DFT results

| crystal | space group | functional | result |
|---|---|---|---|
| Y12Ni2Sn3 | I4/mmm | DFT-r2SCAN | enthalpy of formation -0.42 eV per atom |
| (SCl<sub>2</sub>)(SF<sub>6</sub>)(Cl<sub>2</sub>)<sub>2</sub> | P1 | r²SCAN+D4 | net magnetization 0.00 Bohr magnetons per atom |